When TiMoN2 in P63/mmc is calculated with DFT (r2SCAN), the net magnetic moment μ is 0.00 μB per atom.
When Cl6 Mg3 S4 Se4 W4 in P3, No. 143 is calculated with r2SCAN+rVV10, the net magnetic moment μ is 0.00 μB per atom.
When Hf1 N6 Zr4 in C2/m, No. 12 is calculated with DFT (r2SCAN), the net magnetic moment μ is 0.00 μB per atom.
We ran r2SCAN+rVV10 on Rh2Ge3Te3 in P1 and found that its net magnetic moment μ is 0.00 μB per atom.
When Hf2 Ni2 Pd3 Pt1 in Cm, No. 8 is calculated with DFT (r2SCAN), the net magnetic moment μ is 0.00 μB per atom.
When wurtzite-derived Mg<sub>2</sub>SbN<sub>3</sub> in Cmc2<sub>1</sub>, No. 36 is calculated with DFT (r2SCAN), the net magnetic moment μ is 0.00 μB per atom.
When Pb2TiO2F4 in Aea2 is calculated with DFT (r2SCAN), the net magnetic moment μ is 0.00 μB per atom.
We ran r2SCAN+rVV10 on CdGeN2 in Pna21 and found that its net magnetic moment μ is 0.00 μB per atom.
When Co24 Ni5 in I-43m, No. 217 is calculated with DFT (r2SCAN), the net magnetic moment μ is 1.62 μB per atom.
We ran BEEF-vdW on Ca5LaCu16Al7 in I4mm and found that its net magnetic moment μ is 0.00 μB per atom.
When NaLiLa4Co2O12 in P-1 is calculated with DFT (r2SCAN), the net magnetic moment μ is 0.20 μB per atom.
When Al4 Co1 Ir2 Pt2 in I4/mmm, No. 139 is calculated with DFT (r2SCAN) (remark: the magnetic order is undecided), the net magnetic moment μ is 0.07 μB per atom.
When Ca3Fe2Te2O12 in I41/acd is calculated with DFT (r2SCAN), the net magnetic moment μ is 0.00 μB per atom.
We ran DFT (r2SCAN) on F4 Rb1 Ru1 in Amm2, No. 38 (remark: the magnetic order is undecided) and found that its net magnetic moment μ is 0.06 μB per atom.
When Li1 S6 Se2 Ta1 W3 in P6<sub>3</sub>/mmc, No. 194 is calculated with DFT (r2SCAN), the net magnetic moment μ is 0.00 μB per atom.
We ran DFT (r2SCAN) on N8 Pb5 Zr12 in P-6m2, No. 187 and found that its net magnetic moment μ is 0.00 μB per atom.
When Ni1 Te4 Zr2 in Pm, No. 6 is calculated with DFT (r2SCAN), the net magnetic moment μ is 0.00 μB per atom.
We ran DFT (r2SCAN) on spinel GaV2O4 in Fd-3m (remark: the magnetic order is undecided) and found that its net magnetic moment μ is 0.00 μB per atom.
We ran r2SCANh on Ca8 Ge15 Hg1 O40 in Pm, No. 6 and found that its net magnetic moment μ is 0.00 μB per atom.
We ran DFT (r2SCAN) on W4As3S8 in P-3 and found that its net magnetic moment μ is 0.00 μB per atom.
When Ra2GeO4 in Pbam is calculated with DFT (r2SCAN), the net magnetic moment μ is 0.00 μB per atom.
When GdCu31O48 in R3 is calculated with r2SCAN+U, the net magnetic moment μ is 0.06 μB per atom.
When O8 Si3 Sr2 in P2<sub>1</sub>/c, No. 14 is calculated with hybrid DFT (HSE06), the net magnetic moment μ is 0.00 μB per atom.
We ran DFT (r2SCAN) on Zr8Pb3C7 in R-3m and found that its net magnetic moment μ is 0.00 μB per atom.
We ran HSE06+D3 on SrLaPTe in R3m and found that its net magnetic moment μ is 0.00 μB per atom.
We ran r2SCAN+rVV10 on Zr8TiNbZn2Sb4 in C2 (remark: the magnetic order is undecided) and found that its net magnetic moment μ is 0.00 μB per atom.
When fluorite CaF<sub>2</sub> is calculated with r2SCAN+rVV10, the net magnetic moment μ is 0.00 μB per atom.
When Tm3Al5O12 in Pm is calculated with DFT (r2SCAN) (remark: 4f moments left out), the net magnetic moment μ is 0.00 μB per atom.
We ran DFT-PBEsol on C4 Hf2 Ta1 W1 in Pmmn, No. 59 and found that its net magnetic moment μ is 0.00 μB per atom.
When In1 Mg6 Se7 Te7 Zn7 in P1, No. 1 is calculated with HSEsol, the net magnetic moment μ is 0.00 μB per atom.
We ran HSE06+D3 on Ge1 Hg1 S4 Zn1 in I-4, No. 82 and found that its net magnetic moment μ is 0.00 μB per atom.
When As2 Ba2 Cd1 in Ibam, No. 72 is calculated with DFT (r2SCAN), the net magnetic moment μ is 0.00 μB per atom.